| Crystal | Symmetry | Functional | Remark | Heat of formation [eV/atom] |
|---|---|---|---|---|
| Ba2CuPt | R3m | HSE | - | -0.51 |
| CrSb2Se6 | R3 | TM | doubtful: it includes the strain energy of another functional's geometry | -0.22 |
| CoMgMn2 | F-43m | r²SCAN | not the ground state | 0.17 |
| CaHf9Mg2O3 | P-3m1 | DFT-LDA | doubtful: it includes the strain energy of another functional's geometry | -1.02 |
| Fe2Ir2Pd3Pt | Pmmm | PET-OMat-S (machine-learned potential) | - | -0.01 |
| Pb2U | Cmmm | DFT-LDA | doubtful: it includes the strain energy of another functional's geometry | 0.31 |
| Hg3SSnTe3 | Cm | SCAN | doubtful: it includes the strain energy of another functional's geometry | -0.10 |
| NbRu8 | I4/mmm | SevenNet-0 (machine-learned potential) | - | -0.03 |
| At2Ge | P6_3mc | GAM | doubtful: it includes the strain energy of another functional's geometry | -0.43 |
| GaNi9Sc2 | P4/mmm | DFT-LDA | doubtful | -0.41 |
| C12H4I4Te2S4 | P-1 | r2SCAN+D3(BJ)-ATM | - | 0.23 |
| AuBiCa | P6_3/mmc | GGA-PBEsol | - | -0.64 |
| C7H5ClO2 | P21 | rVV10 | doubtful: the cell isn't fully relaxed | -0.32 |
| GePtV | P2_1/m | r2SCAN+SOC | - | -0.42 |
| Sn4SSe2Te | P4mm | r²SCAN | - | -0.34 |
| BrInSe | P6_3mc | vdW-DF3-opt1 | - | -0.78 |
| Co3Ti2Zr | P4/mmm | vdW-DF-cx | doubtful: it includes the strain energy of another functional's geometry | -0.41 |
| InGeTe3 | P-31m | vdW-DF2 | doubtful: it includes the strain energy of another functional's geometry | -0.06 |
| Ge7STe6 | R-3m | OFR2 | doubtful: it includes the strain energy of another functional's geometry | -0.05 |
| AuNiZr2 | Pmc2_1 | r²SCAN | - | -0.49 |
| As7B6In | R3 | WC | - | 0.09 |
| C6H5ClN2 | P-1 | r2SCAN+D3(BJ) | - | -0.08 |
| AgBCuGaO4 | I-4 | SevenNet-l3i5 (machine-learned potential) | - | -1.30 |
| ordered Cs0.25K0.25Na0.5MgP | I4mm | PET-OMAD-S (machine-learned potential) | - | -0.60 |
| C10H12N4O5Te | P1 | r2SCAN+D3(BJ) | - | -0.37 |
| Co2Cu3Mo3 | R32 | HSE | doubtful: a missing or small moment may come from starting with too little spin, or none | 0.68 |
| ordered Ga0.5Al0.5P0.5As0.5 | Pmm2 | PET-OMat-S (machine-learned potential) | - | -0.46 |
| AsFNbO7Ta | Amm2 | SevenNet-l3i5 (machine-learned potential) | - | -2.18 |
| Zr2Ni4ZnAl | P-3m1 | GGA-PBEsol | - | -0.54 |
| Ba2O6PbTe | C2/m | GGA-PBEsol | - | -1.93 |
| Nb2O9Pb4 | P6_3/m | DFT-LDA | doubtful: it includes the strain energy of another functional's geometry | -2.08 |
| Au2Ta | Immm | RPA@PBEsol | doubtful: it includes the strain energy of another functional's geometry | -0.08 |